Simulation summary

At the r2SCAN+U level, the (210) face of cubic potassium manganese trifluoride (KF-terminated, with MnF₂ beneath, from the bulk band edges) shows an electron affinity of 0.5 eV.
At the r2SCAN meta-GGA level, the (110) face of η-Pd₂Zr₄O (terminated by 0.5 Pd (out of Zr₂Pd), with Zr₃Pd₂O beneath) shows a work function of 3.6 eV.
At the r2SCAN meta-GGA level, the (310) face of Al₂MgCaBa₂F₁₄ (#15) (terminated by a half-occupied layer of F, with 3 F, a half-occupied layer of F and 2 F beneath) shows an outer atoms move out from slab middle (F) of -0.47 Å.
At the r2SCAN meta-GGA level, the (10-10) surface of Li3HoSb2 (P-3m1) (ending in Li (out of LiSb) over Sb (out of LiSb) and LiHo) shows an outer atoms move out from slab middle (Li) of 0.10 Å.
At the r2SCAN with HSE06 band edges level, interstitial hydrogen in FeSi₄As₄ (#1) (under the most favorable growth conditions for the defect) shows a formation energy with Fermi level at valence band top (charge +1) of 0.08 eV and a formation energy with Fermi level at valence band top (charge -1) of 2.99 eV.
According to r2SCAN with HSE06 band edges, sulfur on the cadmium site in CdZn₂S₃ (cadmium zinc sulfide) (#9) (under the most favorable growth conditions for the defect) has a formation energy with Fermi level at valence band top (charge +2) of 1.32 eV, a formation energy with Fermi level at valence band top (charge +1) of 1.42 eV, a formation energy with Fermi level at valence band top (charge 0) of 2.21 eV, a formation energy with Fermi level at valence band top (charge -1) of 4.05 eV and a formation energy with Fermi level at valence band top (charge -2) of 6.14 eV.
At the HSE06 hybrid DFT level, a complex of substitutional indium and substitutional platinum in silicon shows a binding energy (positive if they attract) (Fermi level at the valence band's top) of 1.22 eV, a binding energy (positive if they attract) (Fermi level at mid-gap) of 0.80 eV, a binding energy (positive if they attract) (Fermi level at the conduction band's bottom) of 0.36 eV and a binding energy (positive if they attract) (between neutral defects) of 1.24 eV.
At the r2SCAN+rVV10 level, PaHS₂ (#160) shows a theoretical least direct gap with spin-orbit coupling of 1.58 eV.